DFT results

nickel iridium telluride Ni3IrTe8 (C2/m, #12) by r²SCAN+rVV10 => CIE L* 81, CIE 1976 a* coordinate 0.00, b* 6, C* (CIELAB color) 6